Calculated properties

1. β-silicon nitride, Ir at the Si position, charge 0, spin 1/2, about Cs symmetry, nucleus: Si with 4 N at 1.71 to 1.76 Å, 2.97 Å from the atom with the most spin, mean of 2 alike: HSE06 (remark: the isotropic part lacks core polarization) weakest principal silicon-29 hyperfine coupling -13.2 MHz, median-magnitude eigenvalue of A(²⁹Si) -13.7 MHz, ²⁹Si A-tensor eigenvalue of greatest magnitude -16.9 MHz
2. 2H-tungsten disulfide (P63/mmc), complex formed by N at the S position and N at the S position, 2H polytype, at the measured lattice, charge 0, Cs symmetry: RPBE average distance between the other nitrogen atom of the defect pair and 3 neighboring tungsten atoms 2.024 angstrom, mean separation of one of the defect's two nitrogen atoms from 3 neighbouring tungsten atoms 2.024 angstrom